DFT results

| crystal | symmetry | case | method | mean distance to the nearest neighbour [Å] | distance between the film's outermost nuclei [Å] | shortest distance between two atoms [Å] |
|---|---|---|---|---|---|---|
| (001)-oriented In6 La1 Ni4 surface | I-42m, #121 | 9.5 Å thick | r²SCAN | 2.585 | 8.678 | 2.501 |